DFT results

Crystal	Space group	Case	Functional	Remark	Result
ordered GeS0.5Te0.5	Pmc2_1	-	DFT (LDA)	-	volume 23 Å³/atom
Cu2MnIn	Fm-3m	-	DFT-PBEsol	-	calculated band gap 0.0 eV
CrMoN2	P-3m1	-	DFT-PBEsol	doubtful	formation energy -0.9 eV/atom
Ni2GeAl	P4/mmm	-	WC	-	calculated band gap 0.0 eV
MgCl2	-	nanosheet, parallel bilayer, Cl-on-Mg stacking	PBE+D3(BJ)	-	binding energy of the two layers 0.185 J/m²
ordered Hf0.5Zr0.5N	P-6m2	-	DFT (LDA)	-	calculated band gap 0.0 eV
TaS2	-	nanosheet, parallel bilayer, S-on-S stacking	DFT-r2SCAN	-	work function 6.1 eV
AgAuCuIn	Pmm2	2 + 2 superlattice	WC	doubtful: it includes the strain energy of another functional's geometry	formation energy 0.0 eV/atom
SnSSe	-	sheet, two layers, turned 180°, Se over S	PBEsol+D3	-	calculated smallest direct gap 1.019 eV
InSe	-	nanosheet	DFT (LDA)	-	calculated band gap 1.5 eV
PbSe	-	nanosheet, bilayer, one layer rotated by 180°, Pb directly above Pb	rev-vdW-DF2	-	binding energy of the two layers 0.295 J/m²
WSSe	-	sheet, two layers, turned 180°, S over a hollow	DFT (LDA)	doubtful	electron affinity 3.6 eV
CsSnP	P6_3mc	-	LAK	-	hole mass (harmonic mean over directions) 0.481 m_e
Sb2Se2Te	-	sheet, two layers, turned 180°, Se over Se	HSE06@PBE	doubtful	ionization potential 4.5 eV
PdPtGeSi	P21	2 + 2 superlattice	revPBE	doubtful: it includes the strain energy of another functional's geometry	formation energy -0.5 eV/atom
WSeTe	P-6m2	-	HSE06@PBE	-	calculated band gap 1.2 eV